Simulation summary

- Mo(110) (clean surface), surface Mo atom (bonded to 10 Mo, and to 2 Cl of the adsorbate; 0.1 Å above the adsorbate-free surface's top heavy atom) beside the adsorbed product of the step MoCl3* → MoCl2* + Cl* (earlier: MoCl5 dissociates at its bond to Cl, then the fragment gives Cl to the face), coverage 0.89 per nm²: RPBE ΔSCF on r2SCAN+rVV10 geometries (remark: its lab check passed, but had no case like this; the product may have lower forms) E_B(Mo 3d5/2) (E_F = 0, calibrated to one experimental line) 227.82 eV, Mo 3d5/2 binding energy shift relative to the substrate peak -0.08 eV